Task: estimate the rev-vdW-DF2 result for a two-dimensional crystal of InSbO3 [R-3] (1 layer thick).
Answer: electron affinity χ 2.51 eV

Task: estimate the PET-OMat-S (machine-learned potential) result for a neutral Ba vacancy (next to 2 Au and 1 Rh) in Ba8RhAu2Cu [P2/m] (24-atom cell, from the pure elements).
Answer: defect formation enthalpy ΔHf 1.72 eV

Q: What does HSE06 hybrid DFT give for substitutional Zn on the Ge site (Zn_Ge) in Ni2ZrGe2 (nickel zirconium germanide) [I4/mmm] (substitution level 1/10)?
A: The density of states within about 0.4 eV of the Fermi energy is 0.440 states/eV per atom.

Task: estimate the DFT-LDA result for TaMoS2Te2 [P3m1].
Answer: density of states within about 0.4 eV of the Fermi energy 0.573 states/eV per atom and max. atomic spin moment ms 0.001 μB

Q: What does DFT-LDA give for Zr10Ta2AsN11 [P1]?
A: The density of states within about 0.4 eV of the Fermi energy is 0.339 states/eV per atom.

Task: estimate the DSH result for Pb6S4SeTe [Cm].
Answer: calculated largest Eg near the Fermi energy 1.323 eV and calculated HOMO-LUMO gap 1.323 eV

Q: What does SevenNet-0 (machine-learned potential) give for TiMo2Al2 [P4/mbm] (remark: doubtful: it relaxed to a cell whose proportions differ from the given one's by over 8%)?
A: The volume is 16.1 Å3/atom.

Task: estimate the r2SCAN+rVV10 result for a neutral Cr vacancy in ScWCr4 [F-43m] (24-atom cell).
Answer: density of states within about 0.4 eV of the Fermi energy 0.754 states/eV per atom

Q: What does DFT (PBEsol) give for HfZr2CN2 [I4/mmm]?
A: The bulk modulus B0 is 263 GPa.

Task: estimate the r2SCAN meta-GGA result for intermetallic TiRh2 (010) [Pnma] (8.2-Å-thick slab).
Answer: work function Φ 4.42 eV

Task: estimate the DFT (PBEsol) result for intermetallic Nb6WPd [I4/mmm].
Answer: volume 16.9 Å3/atom

Q: What does r2SCAN-L give for substitutional Ir on the Rh site (Ir_Rh) in intermetallic WRh3 [P63/mmc] (substitution level 1/18) (remark: doubtful: the average over energy may be far from the value at the Fermi level itself, and can even change the other way)?
A: The density of states within about 0.4 eV of the Fermi energy is 0.719 states/eV per atom.

Task: estimate the r2SCAN meta-GGA result for a neutral W interstitial in W4C3 [R-3m] (28-atom cell).
Answer: density of states within about 0.4 eV of the Fermi energy 0.423 states/eV per atom

Q: What does HSEsol+SOC give for a (100) film of SnTe5 (about 11 Å thick, with S for the outermost Te)?
A: The work function Φ is 5.97 eV.

Q: What does HSE12 give for Cd5S4Te [I-4m2]?
A: The calculated minimum vertical band gap is 1.710 eV.
As measured, CdS0.8Te0.2 (alloy, wurtzite, P63mc) has an optical gap of 2.0 eV (film, direct allowed transition, optical transmission).

Q: What does r2SCAN meta-GGA give for MgAg2GeSe4 (100) [I-4] (8.9-Å-thick slab)?
A: The ionization potential (IP) is 6.03 eV.

Q: What does DFT (PBEsol) give for a neutral Cr antisite on the Tl site (Cr_Tl) in TlCrF6 (thallium chromium fluoride) [R-3] (cell size N_atoms = 32)?
A: The calculated largest Eg near the Fermi energy is 0.565 eV and the calculated HOMO-LUMO gap is 0.565 eV.

Q: What does DFT (PBEsol) give for a neutral Zr vacancy defect (Vac_Zr) (site 2 of 3) in Zr3CrAl2C2 (zirconium chromium aluminum carbide) [P3m1] (cell size N_atoms = 32)?
A: The density of states within about 0.4 eV of the Fermi energy is 0.562 states/eV per atom, the spin polarization around the Fermi energy is 8.71 %, the net spin magnetization integrated over the cell is 3.857 μB and the max. atomic spin moment ms is 1.577 μB.

Task: estimate the PBEsol+D3 result for MgHg3STe3 [Cm].
Answer: calculated E_gap 0.00 eV

Task: estimate the DFT (PBEsol) result for a (110)-oriented surface of NaO2 (sodium oxide) [Pa-3] (7.7-Å-thick slab).
Answer: calculated minimum vertical band gap 0.600 eV

Q: What does SOGGA give for NaSrVF6 (sodium strontium vanadium fluoride) [P312]?
A: The calculated largest Eg near the Fermi energy is 4.429 eV and the calculated HOMO-LUMO gap is 0.118 eV.

Task: estimate the DFT (PBEsol) result for substitutional Gd on the Nb site (Gd_Nb) in NbS (niobium sulfide) [P3m1] (substitution level 1/18).
Answer: density of states within about 0.4 eV of the Fermi energy 0.594 states/eV per atom, spin polarization around the Fermi energy -3.99 %, net spin magnetization integrated over the cell 6.711 μB and max. atomic spin moment ms 6.798 μB

Task: estimate the AM05 result for WMo3C2 (tungsten molybdenum carbide) [P2].
Answer: density of states within about 0.4 eV of the Fermi energy 0.552 states/eV per atom

Task: estimate the HSE06 hybrid DFT result for a (100)-oriented film of HfZrTa2Si2 (hafnium zirconium tantalum silicide) (about 8 Å thick, with molybdenum in place of the outermost tantalum).
Answer: calculated E_gap 0.00 eV

Task: estimate the HSE06 hybrid DFT result for a neutral Sn antisite on the Ge site (Sn_Ge) in Sn3GeSi2 [I-4m2] (cell size N_atoms = 30).
Answer: calculated largest Eg near the Fermi energy 0.861 eV and calculated HOMO-LUMO gap 0.861 eV

Q: What does DFT (PBEsol) give for LiZnPO4 [I-4]?
A: The Debye temperature ΘD from the average sound velocity is 425.4 K.

Q: What does r2SCAN meta-GGA give for a (11-20)-oriented surface of Na2SrO2 (sodium strontium oxide) [P-3m1] (7.5-Å-thick slab)?
A: The γ_surf is 0.92 J/m2.

Task: estimate the DFT (PBEsol) result for a neutral As vacancy defect (Vac_As) in Al5PAsSb3 [R3m] (40-atom simulation cell, with respect to the elemental phases).
Answer: defect formation enthalpy ΔHf 3.30 eV

Q: What does r2SCAN meta-GGA give for substitutional Sb on the P site (Sb_P) (site 1 of 6) in In4Ga3P6As [R3m] (substitution level 1/18)?
A: The cell length a is 4.078 angstrom, the cell parameter along the c axis is 70.27 angstrom, the average bond length at the dopant site (4 nearest neighbors) is 2.678 angstrom and the atomic volume change ΔΩ/Ω0 is 1.569 %.

Task: estimate the DFT-LDA result for a (010)-oriented film of intermetallic TaWMo2 (thickness ≈ 9 Å, indices referred to the ordered cell, Ru substituted for the outermost Mo).
Answer: work function Φ 4.82 eV

Q: What does DFT (PBEsol) give for a (110) film of HfPd2In (about 10 Å thick)?
A: The density of states within about 0.2 eV of the Fermi energy is 0.544 states/eV per atom.

Task: estimate the r2SCAN meta-GGA result for substitutional In on the Pd site (In_Pd) (next to 7 Al, 1 Hf and 6 Pd) in intermetallic HfPd3Al2 [P-3m1] (substitution level 1/18).
Answer: substitution energy E_sub 2.11 eV